- Y3CdN in Pm-3m: r2SCAN net magnetic moment 0.00 μB/atom
- BaCaBiF7 in P21/c: r2SCAN+rVV10 net magnetic moment 0.00 μB/atom
- Ti6Ge5 in Ibam: LDA net magnetic moment 0.00 μB/atom
- arsenic selenide (As2Se3) in R-3m: vdW-DF-cx net magnetic moment 0.00 μB/atom
- W2Co21B6 in Fm-3m: r2SCAN net magnetic moment 0.85 μB/atom
- KAs in P212121: r2SCAN net magnetic moment 0.00 μB/atom
- antifluorite dipotassium oxide: r2SCAN net magnetic moment 0.00 μB/atom
- Mn3Zn11 in Immm: r2SCAN (remark: the magnetic order is undecided) net magnetic moment 0.00 μB/atom
- beta-tellurium monoiodide: rev-vdW-DF2 net magnetic moment 0.00 μB/atom
- aluminium sulfide (Al2S3) in Cc: r2SCAN+rVV10 net magnetic moment 0.00 μB/atom
- Fe2Co2Ge in R-3m: r2SCAN net magnetic moment 1.72 μB/atom
- ZnGa2GeAs4 in I-42m: r2SCAN net magnetic moment 0.00 μB/atom
- Cu2SnTe2S in Cmc21: r2SCAN net magnetic moment 0.00 μB/atom
- Ho(TeO3)Cl in Pnma: r2SCAN+rVV10 (remark: 4f moments left out) net magnetic moment 0.00 μB/atom
- orthoferrite YFeO3: r2SCAN+U net magnetic moment 0.00 μB/atom
- GaHf3N2 in P63/mmc: r2SCAN net magnetic moment 0.00 μB/atom